Computed values

Mo2GaC MAX phase [P63/mmc] / DFT (PBEsol) / density of states within about 0.2 eV of the Fermi energy: 0.551 states/eV per atom
NbZrTaS₆ [P3m1] / DFT (PBEsol) / density of states within about 0.2 eV of the Fermi energy: 0.301 states/eV per atom
Bi₂Pd [I4/mmm] / DFT (LDA) / density of states within about 0.2 eV of the Fermi energy: 0.410 states/eV per atom / Fermi velocity averaged over the Fermi surface: 8.992 10⁵ m/s
CaZn2PBi [Pmmm] / DFT (PBE) / density of states within about 0.2 eV of the Fermi energy: 0.201 states/eV per atom
hcp Ru [P63/mmc], -0.8% biaxial strain in the (10-10) plane / revPBE / density of states within about 0.2 eV of the Fermi energy: 0.801 states/eV per atom / Fermi velocity averaged over the Fermi surface: 6.771 10⁵ m/s
ReSSe, sheet / DFT (LDA) / density of states within about 0.2 eV of the Fermi energy: 0.515 states/eV per atom / in-plane ⟨Y_2D⟩: 127.0 N/m
WTa2 [P-3m1], on the lattice of WMo2 / DFT (PBEsol) / density of states within about 0.2 eV of the Fermi energy: 0.865 states/eV per atom
ScBi₂FeO₆ [C2/m] / DFT (PBEsol) / density of states within about 0.2 eV of the Fermi energy: 0.448 states/eV per atom / degree of spin polarisation around E_F: -77.73 % / largest on-site spin moment: 2.521 Bohr magnetons
C15 ZrZn₂, 6 GPa / WC / density of states within about 0.2 eV of the Fermi energy: 1.248 states/eV per atom
layered LiNiO2 [R-3m] / DFT (PBEsol) / density of states within about 0.2 eV of the Fermi energy: 0.593 states/eV per atom / Fermi velocity averaged over the Fermi surface: 1.645 10⁵ m/s / degree of spin polarisation around E_F: 99.94 % / Hill-averaged shear modulus G_H: 36.88 GPa / E_VRH: 101.5 GPa / c11: 228.9 GPa
TaVRe [Imma], using the HfVRe cell parameters / DFT (r2SCAN) / density of states within about 0.2 eV of the Fermi energy: 0.806 states/eV per atom
LaPt₅ [P6/mmm], ε_biax = +3% in the (0001) plane / DFT (r2SCAN) / density of states within about 0.2 eV of the Fermi energy: 0.652 states/eV per atom